First-principles data

According to DD-RSH-CAM, the Pd_{Al} defect in ordered Sc₀.₁₂₅Al₀.₈₇₅N in Cm (chemically ordered alloy, 2a site, 4 N neighbors, mean bond length 1.91 Å) has a Pd–N nearest-neighbour bond length for charge -1 of 2.13 Å, a distance of the Pd atom from the lattice site, charge -1 of 0.11 Å, a Pd–N nearest-neighbour bond length for charge -2 of 2.19 Å, a distance of the Pd atom from the lattice site, charge -2 of 0.19 Å, a Pd–N nearest-neighbour bond length for charge -3 of 2.21 Å and a distance of the Pd atom from the lattice site, charge -3 of 0.44 Å.

According to r2SCAN meta-GGA, the Pd_{In} defect in ordered In₀.₁₂₅Al₀.₈₇₅N in Cm (alloy with ordered site occupancies) has a Pd–N nearest-neighbour bond length for charge +2 of 1.98 Å, a distance of the Pd atom from the lattice site, charge +2 of 0.09 Å, a Pd–N nearest-neighbour bond length for charge +1 of 2.01 Å, a distance of the Pd atom from the lattice site, charge +1 of 0.05 Å, a Pd–N nearest-neighbour bond length for charge 0 of 2.08 Å and a distance of the Pd atom from the lattice site, charge 0 of 0.02 Å.